[r2SCAN-D4/SMD//B3LYP-D4] Si–N bond-breaking reaction between H2PO4⁻ and a cluster mimicking silicon nitride (Si(OH)3-N(SiH3)2) under aqueous conditions, 3 further explicit waters, etchant at 1 mol/L, associative path (remark: this method missed its lab check; ωB97M-V's Si-N barriers are far below those from measured etch rates): overall free-energy barrier ΔG‡ (25 °C, largest climb from the reactants or any earlier minimum) = 56.9 kJ mol⁻¹, base-10 logarithm of the per-bond Eyring rate in s⁻¹ at 25 °C and an etchant concentration of 1 mol L⁻¹ = 2.8
[scalar-relativistic MP2] an isolated pair of neutral Cr and Sn atoms, lowest electronic state found, relative to the separate atoms (remark: not checked against measurements): interatomic potential at 1.4 Å = 30.85 eV, interatomic potential at 1.5 Å = 20.13 eV, interatomic potential at 1.6 Å = 13.07 eV, interatomic potential at 1.8 Å = 5.224 eV, interatomic potential at 2 Å = 1.710 eV, interatomic potential at 2.2 Å = -0.044 eV
[a collision-limit estimate on ωB97M-V//PBE0-D3(BJ)] gas-phase reaction ZrF4(NMe3) → ZrF4 + NMe3 (remark: not checked against measurements): log10 k∞ (s⁻¹), upper bound, 200 °C = 6.0, log10 k∞ (s⁻¹), upper bound, 300 °C = 8.2, log10 k∞ (s⁻¹), upper bound, 400 °C = 9.6
[PBE0-D4//rev-vdW-DF2] sublimation Ga2(C4H11N2)2(Me)4(s) → Ga2(C4H11N2)2(Me)4(g) (C4H11N2 has SMILES CC(C)(C)N[NH-]), molecular crystal, space group Pca21, 4 formula units per primitive cell, an ordered model of a disordered crystal (remark: the same calculation in rev-vdW-DF2 missed its lab check on differences between like compounds): static sublimation energy without vibrational contributions = 108.3 kJ mol⁻¹, enthalpy of sublimation at 298 K, estimated as the static sublimation energy minus 2RT = 103.3 kJ mol⁻¹, D4 term of the sublimation energy excluding zero-point and thermal effects = 124.6 kJ mol⁻¹
[LAK with a full core hole on r2SCAN geometries] low-density amorphous structure of InGaZnO4 at 5.53 grams per cubic centimetre, O atom (of a hydroxyl; neighbours Ga at 1.86 Å (which has 4 O), Ga at 1.90 Å (4 O); H at 1.033 Å; 1.03 Å from the defect) at interstitial H (charge +1; as a hydroxyl; nearest metals Ga at 2.3 Å, Ga at 2.3 Å, Zn at 2.5 Å, In at 2.9 Å and In at 3.0 Å), 1 eV broadening, energy scale calibrated to ZnO's measured peak (remark: such values missed their lab check; a learned potential made the glass; includes a lasting rearrangement of the glass): E_onset (O K-edge, σ = 0.25 Mb) = 533.97 eV, O K-edge XAS centroid (528–548 eV) = 539.73 eV, O K-edge NEXAFS peak energy (sole peak) = 540.3 eV
[rev-vdW-DF2] reaction Al(CH3)2(Cp)* → Al(CH3)2* + (Cp)* on Al/Sc-terminated Al3Sc(111) (remark: this method missed its lab check): ETS − EIS, with the adsorbed reactant as initial state = 0.16 eV, transition-state energy referenced to the vapour-phase reactant = -1.21 eV
[r2SCAN-D4//ωB97X-D3(BJ)] gaseous SiBr4, name: silicon tetrabromide: ionization energy (adiabatic) = 10.10 eV
[r2SCAN+rVV10] polar Pca2₁ phase of Hf0.5Zr0.5O2 with 6.25 cat.% Ga and compensating vacancies on 1.56% of O sites, (001) film at -2% biaxial strain, one quasi-random Hf15Zr15Ga2O63 cell, uniform polarization reversal with the polar and spacer layers swapping roles (remark: not checked against measurements): ferroelectric switching barrier = 51.2 meV per formula unit, total energy change on polarization reversal with the dopant configuration frozen = 29.2 meV per formula unit, spontaneous polarization Ps (half the switched charge along c) = 51.4 μC/cm²
[DD-r2SCAN] sapphire (aluminium oxide), antimony dopant on an aluminum site, net spin 0 μB at charge +2 and 1 μB at charge +1 (remark: one charge is never the lowest (negative U)): (2+/+) thermodynamic transition level above the valence band edge = 5.58 eV, (2+/+) thermodynamic transition level below the conduction band edge = 4.57 eV
[r2SCAN+rVV10//rev-vdW-DF2] reaction MoF6(g) + 7/2 SiH4(g) → MoSi2(s) + 3/2 SiF4(g) + 7 H2(g) (remark: this method missed its lab check, putting depositions too far uphill): reaction energy (electronic) = -8.60 eV, reaction Gibbs energy at 200 °C with all gaseous species at partial pressures of 1 bar = -10.66 eV, reaction Gibbs energy at 300 °C with all gaseous species at partial pressures of 1 bar = -11.05 eV, reaction Gibbs energy at 400 °C with all gaseous species at partial pressures of 1 bar = -11.45 eV
[r2SCAN ΔSCF on r2SCAN+rVV10 geometries] Si(100)-(2×1), with one H on each dimer atom, Hf atom (in Cl3Hf; bonded to 3 Cl, and to Si of the surface) of the adsorbed product of the step Si-H* + HfCl4 → Si-HfCl3* + HCl, coverage 0.85 per nm² (remark: not checked against measurements; the product may have lower forms; less sure, as electrons probably drifted into a level that the hole pulls down; less sure for a transition metal in a compound): ΔEB(Hf 4f7/2) relative to Hf bound to 4 Cl in HfCl4(g) = -2.64 eV, electronic relaxation part of the hafnium 4f7/2 XPS shift, referenced to Hf attached to 4 Cl in HfCl4 vapour = -2.19 eV
[PBEsol] Cu_4 cluster on the clean TiN(100) surface, lowest form found, unreacted with the surface (remark: the same calculation in r2SCAN+rVV10 missed its lab check): energy per atom to break the cluster up completely into isolated adatoms on the surface = 0.89 eV, energy required to detach a single atom from the cluster onto the bare surface as an isolated adatom = 1.42 eV, per-atom energy with the bulk metal as zero = 1.26 eV, average binding energy per atom of the supported cluster, free-atom reference (positive = bound) = 2.82 eV, energy to split into supported clusters of 2 and 2 atoms = 1.23 eV
[r2SCAN+rVV10] amorphous SiO2 surface with an OH density of 4.1 nm⁻², reaction O-[C4H12NSi]* + Mo(NtBu)2(NMe2)2 → O-Mo(NtBu)2(NMe2)* + [C4H12NSi]NMe2 (Mo(NtBu)2(NMe2)2 = bis(tert-butylimido)bis(dimethylamido)molybdenum) at a full inhibitor layer of bis(dimethylamino)dimethylsilane (bound by SiMe2(NMe2)2 + H* → SiC4H12N* + C2H7N; 2.1 per nm²), less one molecule per cell,, 1.45 nm² cell (remark: not checked against measurements; one patch of a glass that a learned potential made; the reference layer relaxed to a lower form; the slab has a lower form): apparent activation energy relative to the separated reactants = 0.70 eV, activation barrier relative to the adsorbed state = 1.59 eV, reaction energy to the adsorbed products, relative to the separated reactants = -0.42 eV, overall reaction energy, separated reactants to separated products = 0.49 eV
[B2GP-PLYP-D3(BJ)//ωB97X-D3(BJ)] the gas-phase dissociative electron attachment e⁻ + GaH3(NH3) → GaH2(NH3)⁻ (as loosely held pieces) + H (remark: not checked against measurements): thermochemical threshold Eth(0 K) = 2.87 eV
[HSE06] O-vacancy defect near the interface of an amorphous SiO2 film on amorphous InGaZnO4, 2.2 Å into the amorphous InGaZnO4 from interface 1, at a site bonded to 1 Ga + 1 In + 1 Zn, Fermi level at the VBM of amorphous InGaZnO4, against O2 molecules (remark: one site in one model; a lower structure may be missing; not checked against measurements): E_form(q = +2) = -1.54 eV
[PBEsol ΔSCF on r2SCAN+rVV10 geometries] adsorbate-free Co (0001) facet, surface Co atom (bonded to H and 9 Co; level with the adsorbate-free surface's top heavy atom; one of 4 alike) beside reacted SiH2Cl2 (split into Cl2Si (on Co) and 2 × H (on Co)), coverage 1.19 per nm² (remark: its lab check passed, but had no case like this; other products may be lower; about the mean of a spin-split line): Co 2p3/2 binding energy shift relative to the substrate peak = -0.15 eV